Simulation summary

C on O's site in monoclinic HfO2 (P21/c) (on the O site with 4 Hf neighbours at a mean 2.20 Å, net spin 1 μB at charge +1 and 0 μB at charge 0, in a metastable form at charge +1) was studied in r2SCAN (remark: one charge is never the lowest (negative U); the spin is unsure; such energies were too low in their lab check), where its vertical emission energy if radiative (electron capture at charge +1) equals 1.36 eV and its vertical photoionization energy (electron release from charge 0) equals 3.64 eV.
Within ωB97M-V//ωB97X-D3(BJ), the gas-phase abstraction Rh(C2H4)2(acac) + OH → Rh(CH3C(O)CHC(CH2)O)(C2H4)2 + H2O (acac: acetylacetonate) (remark: this method missed its lab check on activation energies) is found to have an activation enthalpy at 298 K (from separated reactants, doublet path) of 2.0 kJ/mol.
Heusler Au2ScAl was studied in PBEsol + Boltzmann transport with electron-phonon scattering (remark: the same calculation in r2SCAN missed its lab check; the phonons aren't converged), where its phonon-limited resistivity at 295 K equals 39.2 μΩ cm and its electron mean free path at 295 K, as ρλ over the phonon-limited resistivity equals 2.59 nm.
a near-interface As vacancy at Al2O3 on cation-terminated In0.5Ga0.5As(001) (site bound to 2 Ga and 2 In in In0.5Ga0.5As, 7.9 Å from interface 2, where its lower cation-terminated (001) face meets Al2O3) was studied in r2SCAN (remark: one site in one model; one charge is only metastable; the defect moves or rebonds away from this site; includes a wider rearrangement of the stack; not converged with the cell's size; the same calculation in HSE06 missed its lab check), where its transition level above valence band of In0.5Ga0.5As (-2/-3) equals 0.74 eV.